Calculated properties

- In2Ga2SeTe3 [Fmm2], (001) in-plane biaxial strain of -2.25%, no out-of-plane cell relaxation: LDA avg. NN distance rNN 2.684 Å, smallest first-neighbour distance of gallium 2.426 Å, longest Ga bond length in the first coordination shell 2.630 Å